DFT results

With r2SCAN, we obtain for HfRuCoP2 (space group I-4m2, no. 119) a resistivity at 300 K of 39.4 μΩ cm.
With PET-OMAD-S (machine-learned potential), we obtain for Pb4CdSTe4 (space group R-3m) (-1.6% biaxial strain in the (0001) plane) a volume of 30.0 Å³ per atom.
Calculations on HInS2 (space group R3m, no. 160) with HSE06 yield a volume of 21.3 Å³ per atom.
With AM05, we obtain for KBr2 (space group C2/m, no. 12) ((100) in-plane biaxial strain of +3%) (remark: without LO-TO splitting) a top optical phonon of 207 cm⁻¹.